{"formula": "SiO2 on Si(001) under 1.5% biaxial tension", "case": "O atom (bonded to 1 H at 0.96 Å and 1 Si at 1.61 Å with an angle of 121°; 5.3 Å into the amorphous SiO2 from the interface) in a stack", "xc": "HSE06 ΔSCF", "remark": "atoms' shifts narrowly missed their lab check; one small model of the interface", "O 1s core-level shift with respect to the mean binding energy in the a-SiO2 interior [eV]": -0.27}
{"formula": "non-crystalline InGaZnO4 formed by cooling at 270 kelvin per picosecond", "case": "O atom (neighbours Zn at 2.00 Å (which has 4 O), In at 2.04 Å (5 O), Ga at 2.04 Å (5 O), In at 2.33 Å (5 O); 2.92 Å from the defect) at an O vacancy (charge 0; the missing O was bonded to 2 In and 2 Zn; nearest metals Zn at 1.7 Å, In at 1.9 Å, In at 2.1 Å, Zn at 2.6 Å and Zn at 3.2 Å)", "xc": "HSE06 ΔSCF on r2SCAN geometries", "remark": "not checked against measurements; a learned potential made the glass", "O 1s XPS binding energy shift vs. the mean over O atoms in the defect-free film [eV]": -0.39}
{"formula": "beta-Ga2O3", "sg": "C2/m, no. 12", "case": "vacancy–aluminum defect pair (VGa–AlGa), charge -3, on the Ga site with 4 O at 1.84 to 1.87 Å, atom: O with 1 Al at 1.87 Å and 2 Ga at 1.91 Å, 1.8 Å from the defect", "xc": "PBEsol ΔSCF on r2SCAN geometries", "remark": "such values missed their lab check", "ΔE_B(O 1s) relative to the same site in the perfect lattice [eV]": -1.80, "O 1s BE shift referenced to the mean over O sites in the pristine host [eV]": -2.02}
{"formula": "amorphous oxide with a metal composition of In:Ga:Zn = 1:3:6", "case": "O atom (neighbours Ga at 1.93 Å (which has 4 O), Zn at 2.00 Å (4 O), Zn at 2.00 Å (4 O), In at 2.51 Å (5 O); 2.87 Å from the defect) at an O vacancy (charge +2; the missing O was bonded to 1 In and 2 Zn; nearest metals In at 2.3 Å, Zn at 2.6 Å, Zn at 2.9 Å, Zn at 2.9 Å and Zn at 3.1 Å)", "xc": "LAK ΔSCF on r2SCAN geometries", "remark": "not checked against measurements; a learned potential made the glass; without the cell's charged background, about 0.2 eV higher per unit of positive charge", "O 1s XPS binding energy shift vs. the mean over O atoms in the defect-free film [eV]": 0.35}
{"formula": "α-cristobalite SiO2(101) with 4.9 single silanols per nm²", "case": "O atom (in C3H9O3Si; bonded to 2 O) of the adsorbed product of the step O-SiMe3* + O3 → O-SiMe2(CH2-OOOH)* (earlier: SiMe3(NMe2) binds at O-H and loses NMe2 as HNMe2), coverage 0.61 per nm²", "xc": "PBEsol ΔSCF on r2SCAN+rVV10 geometries", "remark": "not checked against measurements; the product may have lower forms; less sure, as electrons probably drifted into a level that the hole pulls down", "core-level O 1s binding-energy shift (relative to O bonded to 2 O in gaseous O3) [eV]": -6.75}
{"formula": "β-Si3N4(0001) termination carrying 6.0 NH2 + 6.0 NH per nm²", "case": "O atom (in a molecule with no bond to the surface; bonded to H and C; donating an H bond to N) of intact adsorbed acetic acid, 0.67 nm⁻² coverage", "xc": "PBEsol ΔSCF on r2SCAN+rVV10 geometries", "remark": "not checked against measurements", "ΔE_B(O 1s) referenced to gas-phase AcOH (O bonded to H and C) [eV]": -3.38}
{"formula": "clean RuAl(110)", "case": "O atom (bonded to C, and to Al and Ru of the surface) of intact adsorbed hexafluoroacetylacetone (enol), 1.00 nm⁻² coverage", "xc": "RPBE ΔSCF on r2SCAN+rVV10 geometries", "remark": "not checked against measurements", "core-level O 1s binding-energy shift (relative to O bonded to C in gaseous Hhfac, after adding the adsorbate-free surface's work function) [eV]": -2.61}
{"formula": "amorphous oxide with a metal composition of In:Ga:Zn = 2:1:2", "case": "O atom (of those within 4 Å) whose 1s level changes most at interstitial H (charge -1)", "xc": "r2SCAN ΔSCF", "remark": "not checked against measurements; a learned potential made the glass; without the cell's charged background, about 0.2 eV higher per unit of positive charge; some sites aren't minima in HSE06; some sites include a lasting rearrangement of the glass; most sites probably have a lower form", "ΔE_B(O 1s) relative to the O average in the defect-free film (mean of 16 sites) [eV]": -0.46, "minimum ΔE_B(O 1s) over 16 sites, referenced to the mean for O in the defect-free film [eV]": -0.84, "highest O 1s core-level shift among 16 sites, relative to the mean O 1s binding energy of the defect-free film [eV]": 0.11, "ΔE_B(O 1s) relative to the O average in the defect-free film (mean of the 3 sites coordinated to 3 In) [eV]": -0.66, "mean O 1s core-level binding-energy shift over the 3 sites bonded to 1 In, 1 Ga and 1 Zn (relative to the O mean in the defect-free film) [eV]": -0.79, "relative O 1s binding energy (O mean in the defect-free film set to zero), mean across the 3 sites with 1 In + 3 Zn coordination [eV]": -0.42}
{"formula": "Al-incorporated HfO2/SiO2 on Si(001)", "case": "O atom (bonded to 2 Si at 1.63 to 1.65 Å with an angle of 147°; 1.6 Å from the defect's centre; 0.1 Å into the Si from the Si/SiO2 interface at the channel's upper face) at a Si dangling bond (backed by two Si and one O) (charge 0; spin moment 1 μB; 0.6 Å into the Si from the Si/SiO2 interface at the channel's upper face) in a stack", "xc": "r2SCAN ΔSCF on HSE06 geometries", "remark": "atoms' shifts narrowly missed their lab check; one small model of the interface; the mean of any spin-split line; includes this model's interface dipole", "O 1s core-level shift relative to the mean binding energy inside the defect-free amorphous SiO2 on the channel's upper face [eV]": -1.17}
{"formula": "amorphous In-Zn oxide (In:Zn = 1:3)", "case": "O atom (neighbours Zn at 1.88 Å (which has 4 O), Zn at 1.98 Å (4 O), Zn at 2.05 Å (4 O), In at 2.28 Å (6 O)), defect-free, quenched sample 3", "xc": "LAK ΔSCF on r2SCAN geometries", "remark": "not checked against measurements; a learned potential made the glass", "O 1s XPS binding energy shift vs. the mean over O atoms in the defect-free film [eV]": -0.21}
{"formula": "amorphous HfO2 on amorphous InGaZnO4", "case": "O atom (bonded to 1 H at 0.97 Å and 2 In at 2.11 to 2.14 Å; bonded to the added H; 5.0 Å into the amorphous InGaZnO4 from the interface) at interstitial H (charge +1; 5.8 Å into the amorphous InGaZnO4 from the interface) in a stack", "xc": "PBEsol ΔSCF on HSE06 geometries", "remark": "atoms' shifts narrowly missed their lab check; one small model of the interface; includes a wider rearrangement of the stack", "change in the same atom's O 1s binding energy on introducing the defect [eV]": 1.68, "initial-state part of the defect-induced O 1s BE shift (same atom, with vs. without the defect) [eV]": 0.92, "O 1s ΔBE, final-state part (with defect minus without, same atom) [eV]": 0.76}
{"formula": "clean CoSi2(111) surface with Si–Co–Si trilayer termination", "case": "O atom (in OS; bonded to S, and to Si of the surface) of reacted SOCl2 (split into OS (on Co and Si) and 2 × Cl (on Co and Si)), 0.91 nm⁻² coverage", "xc": "PBEsol ΔSCF on r2SCAN+rVV10 geometries", "remark": "not checked against measurements; other products may be lower", "O 1s binding energy shift relative to O bonded to S in gas-phase SOCl2 (work function of the adsorbate-free surface added) [eV]": -3.02}
{"formula": "non-crystalline Ga-Zn oxide of metal composition Ga:Zn = 1:2", "case": "O atom (of a hydroxyl; neighbours Zn at 1.98 Å (which has 3 O), Zn at 2.05 Å (5 O), Ga at 2.26 Å (4 O); H at 1.033 Å; 1.03 Å from the defect) at interstitial H (charge -1; as a hydroxyl; nearest metals Zn at 2.3 Å, Zn at 2.4 Å, Ga at 2.6 Å, Ga at 2.6 Å and Ga at 2.9 Å)", "xc": "LAK ΔSCF on r2SCAN geometries", "remark": "a learned potential made the glass; metals trap two of the electrons, and in HSE06 such forms are almost never as stable as charge +1; without the cell's charged background, about 0.2 eV higher per unit of positive charge", "O 1s XPS binding energy shift vs. the mean over O atoms in the defect-free film [eV]": 0.09}
{"formula": "Si(100)(2×1) with 0.5 ML OH and 0.5 ML H paired on each dimer, with OH confined to one side of the row", "case": "O atom (in a molecule with no bond to the surface; bonded to C; accepting an H bond from O) of intact adsorbed acetic acid, 0.85 nm⁻² coverage", "xc": "PBEsol ΔSCF on r2SCAN+rVV10 geometries", "remark": "not checked against measurements; at best metastable, as a reacted form is lower", "O 1s core-electron binding energy shift (ΔCEBE) relative to O bound to C in an isolated AcOH molecule [eV]": -1.61}
{"formula": "SiO2/4H-SiC structure with polar interfaces", "case": "O atom (bonded to 2 Si at 1.60 to 1.64 Å with an angle of 143°; 3.0 Å from the defect's centre; 1.7 Å into the amorphous SiO2 from the interface at the C face (000-1) of 4H-SiC) at interstitial H (charge +1; at the interface at the C face (000-1) of 4H-SiC) in a stack", "xc": "HSE06 ΔSCF", "remark": "atoms' shifts narrowly missed their lab check; one small model of the interface", "O 1s binding energy shift relative to the average inside the defect-free amorphous SiO2 [eV]": 0.45}
{"formula": "amorphous SiO2 on amorphous InGaZnO4 (model 2)", "case": "O atom (bonded to 2 Si at 1.60 to 1.61 Å with an angle of 148°; 5.7 Å into the amorphous SiO2 from the interface) in a stack", "xc": "r2SCAN ΔSCF on HSE06 geometries", "remark": "atoms' shifts narrowly missed their lab check; one small model of the interface; includes this model's interface dipole", "O 1s core-level shift with respect to the mean binding energy in the a-InGaZnO4 interior [eV]": 1.85}
{"formula": "amorphous oxide with a metal composition of In:Ga:Zn = 1:2:1", "case": "O atom (neighbours Ga at 1.81 Å (which has 4 O), In at 2.10 Å (5 O), In at 2.19 Å (6 O); 2.87 Å from the defect) at an O vacancy (charge +2; the missing O was bonded to 1 In, 1 Ga and 1 Zn; nearest metals Zn at 2.1 Å, Ga at 2.7 Å, In at 2.9 Å, Zn at 3.4 Å and Ga at 3.5 Å)", "xc": "HSE06 ΔSCF on r2SCAN geometries", "remark": "not checked against measurements; a learned potential made the glass; includes a lasting rearrangement of the glass; without the cell's charged background, about 0.2 eV higher per unit of positive charge", "O 1s XPS binding energy shift vs. the mean over O atoms in the defect-free film [eV]": 0.09}
{"formula": "monoclinic HfO2", "sg": "P21/c", "case": "Si on Hf's site next to Si on Hf's site, charge 0, atom: O with 1 Si at 1.68 Å and 2 Hf at 2.33 to 2.53 Å, 1.7 Å from the defect", "xc": "PBEsol ΔSCF on r2SCAN geometries", "remark": "such values missed their lab check", "ΔE_B(O 1s) relative to the same site in the perfect lattice [eV]": 0.25, "O 1s BE shift referenced to the mean over O sites in the pristine host [eV]": 0.49}
{"formula": "a-Al2O3 with Mo(110) top and bottom electrodes", "case": "O atom (bonded to 4 Al at 1.82 to 2.08 Å; 3.1 Å into the amorphous Al2O3 from the electrode's outer plane) in a stack", "xc": "r2SCAN ΔSCF", "remark": "atoms' shifts narrowly missed their lab check; one small model of the interface; the stack has a lower, rebuilt form; the shift's zero is unsure by a few tenths of an eV", "O 1s binding energy shift relative to the average in amorphous Al2O3 at 3 to 5.5 Å from the metal [eV]": -0.08}
{"formula": "amorphous oxide with a metal composition of In:Ga:Zn = 2:2:1", "case": "O atom (of a hydroxyl; neighbours Ga at 1.89 Å (which has 4 O), In at 2.17 Å (6 O); H at 0.994 Å; 0.99 Å from the defect) at interstitial H (charge +1; as a hydroxyl; nearest metals Ga at 2.4 Å, In at 2.5 Å, Ga at 2.7 Å, Ga at 2.8 Å and In at 3.2 Å)", "xc": "LAK ΔSCF on r2SCAN geometries", "remark": "a learned potential made the glass; without the cell's charged background, about 0.2 eV higher per unit of positive charge", "O 1s XPS binding energy shift vs. the mean over O atoms in the defect-free film [eV]": 1.13}
{"formula": "a-Al2O3-coated a-InGaZnO4", "case": "O atom (bonded to 1 Ga at 1.88 Å, 1 Zn at 1.91 Å, 1 Cu at 2.09 Å and 1 In at 2.27 Å; bonded to the added Cu; 3.4 Å into the amorphous InGaZnO4 from the interface) at Cu on Ga's site with added H (charge 0; spin moment 1 μB; 1.6 Å into the amorphous InGaZnO4 from the interface) in a stack", "xc": "r2SCAN ΔSCF on HSE06 geometries", "remark": "atoms' shifts narrowly missed their lab check; one small model of the interface; the mean of any spin-split line", "change in the same atom's O 1s binding energy on introducing the defect [eV]": -0.57}
{"formula": "monoclinic HfO4Zr", "sg": "Pc, no. 7", "case": "hydrogen–vacancy defect pair (H_i–V_Zr), polar orthorhombic phase, Hf and Zr in alternate (001) planes, charge -1, atom: O with 1 H at 0.98 Å and 2 Hf at 2.09 to 2.15 Å, 1.0 Å from the defect", "xc": "HSE06 ΔSCF on r2SCAN geometries", "remark": "such values missed their lab check", "ΔE_B(O 1s) relative to the same site in the perfect lattice [eV]": 1.33, "O 1s BE shift referenced to the mean over O sites in the pristine host [eV]": 1.09}
{"formula": "non-crystalline In-Ga oxide of metal composition In:Ga = 3:1", "case": "O atom (neighbours In at 2.09 Å (which has 6 O), In at 2.09 Å (6 O), In at 2.19 Å (6 O); 2.58 Å from the defect) at interstitial H (charge -1; as H on metal; nearest metals Ga at 1.5 Å, In at 2.3 Å, In at 2.5 Å, In at 3.3 Å and Ga at 3.4 Å)", "xc": "HSE06 ΔSCF on r2SCAN geometries", "remark": "not checked against measurements; a learned potential made the glass; usually not the lowest form at this charge; includes a lasting rearrangement of the glass; without the cell's charged background, about 0.2 eV higher per unit of positive charge", "O 1s XPS binding energy shift vs. the mean over O atoms in the defect-free film [eV]": -1.00}
{"formula": "Al2O3 on the cation-terminated (001) face of In0.5Ga0.5As", "case": "O atom (bonded to 2 Al at 1.73 to 1.82 Å with an angle of 134°; 2.7 Å into the amorphous Al2O3 from the interface) in a stack", "xc": "HSE06 ΔSCF", "remark": "atoms' shifts narrowly missed their lab check; one small model of the interface; the alloy is an ordered stand-in", "O 1s core-level shift with respect to the mean binding energy in the a-Al2O3 interior [eV]": -1.39}